compound & symmetry & case & method & remark & result \\
\hline
Fe$_8$Al & I4/mmm & - & r2SCAN-L & doubtful: it includes the strain energy of another functional's geometry & energy of formation -0.07 eV per atom \\
MgCdCoAs2O8 & P1 & +1.6% biaxial strain in the (001) plane & MACE-MPA-0 (machine-learned potential) & - & energy relative to the unstrained cell 2.970 meV/atom; mean in-plane stress, positive in tension 2.191 GPa \\
Ta6PtAl & Pm-3 & - & LDA & doubtful: it includes the strain energy of another functional's geometry & energy of formation -0.26 eV per atom \\
HfTi$_3$Si$_4$ & Pmmm & - & LDA & - & density of states within about 0.2 eV of the Fermi level 0.580 states/eV per atom \\